According to PBE, Ge3Si in P3m1 (+3.6% shear strain between [1-100] and [0001]) (remark: without LO-TO splitting) has a highest Γ-point phonon frequency of 381 cm⁻¹.

According to r2SCAN+rVV10, Sb2Sr2CaCu2O8 in I4/mmm has a formation energy from the elements of -1.85 eV atom⁻¹.